Computed values

We ran r2SCAN+rVV10 on InSbS4 in P2/m (for T = 300 K) and found that its median group velocity vg of the heat carriers in the direction of maximum thermal conductivity is 2.5 km/s and its median lifetime of heat-carrying phonons along the direction of highest thermal conductivity is 15 ps.
When electrons in Sr2SiSe2S2 in P21/m is calculated with HSE06+SOC, the maximum PF/τ at 300 K is 6.0 ×10¹⁰ W/(m K² s), the maximum PF/τ at 600 K is 18 ×10¹⁰ W/(m K² s) and the maximum PF/τ at 900 K is 33 ×10¹⁰ W/(m K² s).
We ran r2SCAN+SOC on CsMo3Se3 in P63/m (remark: The undoped crystal's own electrons and holes change the coefficient by 10 μV/K or more up to 10²⁰ per cm³ at 300 K, up to 10²⁰ at 600 K and up to 10²⁰ at 900 K, and the second set's often at heavier doping and lower temperature too. Those values, of which some even have their sign reversed, hang on the gap, and on giving electrons and holes the same relaxation time. r2SCAN usually makes a gap too narrow. HSE06 gives these bands a gap of 0.02 eV) and found that its undoped electrical conductivity over relaxation time at 300 K is 54 ×10¹⁸ per Ω m s, its undoped electrical conductivity over relaxation time at 600 K is 63 ×10¹⁸ per Ω m s and its undoped electrical conductivity over relaxation time at 900 K is 64 ×10¹⁸ per Ω m s.
We ran HSE06+SOC on Bi2O2S in Pnnm and found that its undoped electrical conductivity over relaxation time at 900 K is 0.0043 ×10¹⁸ per Ω m s.